an O vacancy with added H near the interface of amorphous HfO2 on amorphous SiO2, 1.2 Å into the amorphous HfO2 from interface 1; r2SCAN (remark: one site in one model; a nearby site is lower; a lower state of another sort isn't counted; a lower structure may be missing; the passivant doesn't stay bonded at the defect; includes a wider rearrangement of the stack; not checked against measurements); binding energy (positive if bound) relative to interstitial H 3.8 Å into the amorphous HfO2 (Fermi level at the VBM of amorphous HfO2) 0.06 eV; binding energy (positive if bound) relative to interstitial H 3.8 Å into the amorphous HfO2 (Fermi level at mid-gap of amorphous HfO2) 0.06 eV
oxygen vacancy with incorporated hydrogen near the interface between amorphous HfO2 and the amorphous InGa3Zn2O8 beneath it, 1.0 Å into the a-HfO2 from interface 1; r2SCAN (remark: one site in one model; includes a wider rearrangement of the stack; a lower structure may be missing; the passivant doesn't stay bonded at the defect; not checked against measurements); binding energy (positive if bound) relative to interstitial H 3.8 Å into the amorphous HfO2 (Fermi level at the VBM of amorphous InGa3Zn2O8) -0.39 eV; binding energy (positive if bound) relative to interstitial H 3.8 Å into the amorphous HfO2 (Fermi level at mid-gap of amorphous InGa3Zn2O8) -0.39 eV; binding energy (positive if bound) relative to interstitial H 3.8 Å into the amorphous HfO2 (Fermi level at the CBM of amorphous InGa3Zn2O8) -0.39 eV